Calculated properties

Within r2SCAN, TiIr$_{2}$Pt (space group No. 123) is found to have an E$_{f}$ of -0.8 eV atom⁻¹.

Within r2SCAN, La$_{6}$RuPt$_{3}$ (space group No. 14) is found to have an E$_{f}$ of -0.8 eV atom⁻¹.

CsSrZnCl$_{5}$ (space group No. 15) was studied in r2SCAN+rVV10, where its E$_{f}$ equals -2.2 eV atom⁻¹.

Ba$_{2}$InGe (space group No. 38) was studied in r2SCAN, where its E$_{f}$ equals -0.6 eV atom⁻¹.

Within r2SCAN, La6Ru2RhAu (space group R3) is found to have an E$_{f}$ of -0.5 eV atom⁻¹.

Nb$_{5}$Mo$_{4}$Zn (space group No. 123) was studied in r2SCAN, where its E$_{f}$ equals -0.1 eV atom⁻¹.

CaCu2Al5 (space group Immm) was studied in r2SCAN, where its E$_{f}$ equals -0.3 eV atom⁻¹.

YTaCo$_{2}$Sb$_{2}$ (space group No. 31) was studied in r2SCAN, where its E$_{f}$ equals -0.5 eV atom⁻¹.

Within r2SCAN, CaLaIr$_{2}$Ga (space group No. 44) is found to have an E$_{f}$ of -0.8 eV atom⁻¹.

Within r2SCAN+rVV10, Na$_{2}$TlScBr$_{6}$ (space group No. 146) is found to have an E$_{f}$ of -1.7 eV atom⁻¹.

LaYMg (space group No. 12) was studied in r2SCAN, where its E$_{f}$ equals 0.0 eV atom⁻¹.

Within r2SCAN+rVV10, Mo2TeSe3 (space group P-6m2) is found to have an E$_{f}$ of -0.6 eV atom⁻¹.

Within r2SCAN, Cu$_{12}$GaSi$_{3}$ (space group No. 123) is found to have an E$_{f}$ of -0.1 eV atom⁻¹.

PaIO$_{6}$ (space group No. 148) was studied in r2SCAN, where its E$_{f}$ equals -1.8 eV atom⁻¹.

Within r2SCAN, YMg$_{4}$ (space group No. 87) is found to have an E$_{f}$ of 0.0 eV atom⁻¹.

La3Au2Al4 (space group C2/m) was studied in r2SCAN, where its E$_{f}$ equals -0.7 eV atom⁻¹.

Pt$_{8}$CuGa$_{2}$ (space group No. 12) was studied in r2SCAN, where its E$_{f}$ equals -0.3 eV atom⁻¹.

Within r2SCAN+U, titanium(III) borate (TiBO$_{3}$) (space group No. 15) is found to have an E$_{f}$ of -3.0 eV atom⁻¹.

Within r2SCAN, HfOsBe4 (space group F-43m) is found to have an E$_{f}$ of -0.5 eV atom⁻¹.

Within r2SCAN, Ba$_{3}$Au$_{3}$Zn (space group No. 12) is found to have an E$_{f}$ of -0.7 eV atom⁻¹.

Ru2ZnGe (space group P4/mmm) was studied in r2SCAN, where its E$_{f}$ equals -0.1 eV atom⁻¹.

Within r2SCAN, Sc$_{6}$Zr$_{2}$Ti (space group No. 136) is found to have an E$_{f}$ of 0.1 eV atom⁻¹.

KTaMoO$_{6}$ (space group No. 143) was studied in r2SCAN, where its E$_{f}$ equals -2.5 eV atom⁻¹.

Cs$_{2}$NaTlCl$_{4}$ (space group No. 10) was studied in r2SCAN+rVV10, where its E$_{f}$ equals -1.9 eV atom⁻¹.

C$_{7}$H$_{3}$NO$_{5}$W (space group No. 14) was studied in r2SCAN+rVV10, where its E$_{f}$ equals -0.5 eV atom⁻¹.

Within r2SCAN+rVV10, CoTaSe$_{2}$ (space group No. 14) is found to have an E$_{f}$ of -0.6 eV atom⁻¹.

Within r2SCAN+rVV10, CsU$_{2}$S$_{4}$ (space group No. 10) is found to have an E$_{f}$ of -1.8 eV atom⁻¹.

MgMn$_{5}$I$_{12}$ (space group No. 12) was studied in r2SCAN+U+rVV10, where its E$_{f}$ equals -0.9 eV atom⁻¹.

Within r2SCAN, FeGa (space group No. 166) is found to have an E$_{f}$ of -0.1 eV atom⁻¹.

Li$_{4}$BaCu$_{3}$F$_{12}$ (space group No. 204) was studied in r2SCAN, where its E$_{f}$ equals -2.7 eV atom⁻¹.

Within r2SCAN, La$_{4}$PtSn (space group No. 11) is found to have an E$_{f}$ of -0.8 eV atom⁻¹.

Within r2SCAN, Li4Th3Sn4 (space group Immm) is found to have an E$_{f}$ of -0.6 eV atom⁻¹.